Calculated properties

Task: estimate the HSE06 result for RuIrNiAl₃ in P3m1 (remark: doubtful: it includes the strain energy of another functional's geometry).
Answer: energy of formation -0.95 eV per atom

Q: What does LAK give for BiGaO₃ in Pmc2₁ (remark: doubtful: it includes the strain energy of another functional's geometry)?
A: The energy of formation is -1.73 eV per atom.

Q: What does LDA give for HfMnAu₄ in C2/m (remark: doubtful: it includes the strain energy of another functional's geometry)?
A: The energy of formation is -0.25 eV per atom.

Task: estimate the HSE06 result for Mg₂TeS in Cm.
Answer: energy of formation -1.26 eV per atom

Q: What does PBEsol give for Li₄SrAs₂ in R-3m?
A: The energy of formation is -0.87 eV per atom.

Q: What does PET-MAD-S 1.6 (machine-learned potential) give for CdHgTe2 in Pmn21?
A: The energy of formation is -0.35 eV per atom.

Q: What does PBEsol give for InGaMgO₄ in Imma?
A: The energy of formation is -2.04 eV per atom.

Q: What does vdW-DF-cx give for RbK₄AuBi₂ in R-3m?
A: The energy of formation is -0.48 eV per atom.

Task: estimate the r2SCAN result for Co₂Ge₂STe₃ in R3m.
Answer: energy of formation 0.01 eV per atom

Task: estimate the PET-MAD-S 1.6 (machine-learned potential) result for MgCdZn₃Te₅ in R3m.
Answer: energy of formation -0.68 eV per atom

Q: What does r2SCAN give for Ru2Rh2Co in Immm?
A: The energy of formation is 0.09 eV per atom.

Task: estimate the MACE-MPA-0 (machine-learned potential) result for KBa₂BiO in P4/mmm.
Answer: energy of formation -1.45 eV per atom

Q: What does LDA give for MgCd₃S₂Te₂ in Fmm2?
A: The energy of formation is -0.63 eV per atom.

Task: estimate the PET-OMAD-S (machine-learned potential) result for Mo2Zn2C in P63/mmc.
Answer: energy of formation 0.03 eV per atom

Task: estimate the PBEsol result for CsAuH₂ in R-3m (remark: doubtful: it relaxed to a cell whose proportions differ from the given one's by over 8%).
Answer: energy of formation -0.22 eV per atom

Task: estimate the LAK result for HfZrVN3 in P63mc (remark: doubtful: it includes the strain energy of another functional's geometry).
Answer: energy of formation -1.43 eV per atom

Q: What does MACE-MPA-0+D3(BJ) (machine-learned potential) give for Mg₂CdZnTe₂Se₂ in Pmm2?
A: The energy of formation is -0.73 eV per atom.

Task: estimate the r2SCAN result for GeAl2ZrO6 in P-3m1.
Answer: energy of formation -2.70 eV per atom

Task: estimate the PBEsol result for layered alpha-lithium aluminate.
Answer: energy of formation -2.83 eV per atom
Experimentally, LiAlO2 (γ, P41212) has a formation enthalpy of -1188.7 kJ/mol (298.15 K, solution calorimetry).

Q: What does PET-OMAD-S (machine-learned potential) give for C15 Laves phase BaPt₂?
A: The energy of formation is -0.72 eV per atom.

Task: estimate the LDA result for Rb₂Ca₂PAs in P4mm.
Answer: energy of formation -0.87 eV per atom

Q: What does SCAN+rVV10 give for Mg₃HgTe₄ in P-43m?
A: The energy of formation is -0.75 eV per atom.

Q: What does PET-OMat-S (machine-learned potential) give for TiRu₂AgAl₂ in Cmmm?
A: The energy of formation is -0.47 eV per atom.

Q: What does BEEF-vdW give for Mg₂PdAg in Fm-3m?
A: The energy of formation is -0.47 eV per atom.

Task: estimate the PBEsol result for Rb₂Cu₂SSe in Amm2.
Answer: energy of formation -0.69 eV per atom

Task: estimate the HSE06 result for Zr₃Nb₂WN₆ in P3m1.
Answer: energy of formation -1.25 eV per atom

Q: What does MS0 give for Sb₂PS₂ in C2/m (remark: doubtful: it includes the strain energy of another functional's geometry)?
A: The energy of formation is -0.10 eV per atom.

Q: What does SCAN give for In₃Ga in Pm-3m?
A: The energy of formation is 0.07 eV per atom.

Task: estimate the PET-MAD-S 1.6 (machine-learned potential) result for Bi₄SSe₅ in C2/m.
Answer: energy of formation -0.36 eV per atom

Q: What does GAM give for Zr₂Ti₃MoC₆ in P4/mmm?
A: The energy of formation is -0.04 eV per atom.

Task: estimate the PBEsol result for NaRb₂TlBr₆ in R-3.
Answer: energy of formation -1.35 eV per atom

Task: estimate the PBEsol result for ZnHOF in Pmn2₁.
Answer: energy of formation -1.67 eV per atom